Q: What does DD-RSH-CAM give for Sn substituting for Se (Sn_Se) in paraguanajuatite (Bi2Se3) (Wyckoff position 6c, coordinated by 3 Bi at an average distance of 2.85 Å) (remark: this charge state isn't settled)?
A: The distance from the Sn atom to its nearest neighbour, Se (charge +4) is 2.68 Å, the displacement of the Sn atom from the lattice site (charge +4) is 1.33 Å, the distance from the Sn atom to its nearest neighbour, Se (charge +3) is 2.70 Å, the displacement of the Sn atom from the lattice site (charge +3) is 1.28 Å, the distance from the Sn atom to its nearest neighbour, Se (charge 0) is 2.75 Å and the displacement of the Sn atom from the lattice site (charge 0) is 0.62 Å.